Compound & Symmetry & Functional & Bulk modulus [GPa] \\
\hline
ZnBeTe2 & Cm, No. 8 & PET-OMat-S (machine-learned potential) & 49 \\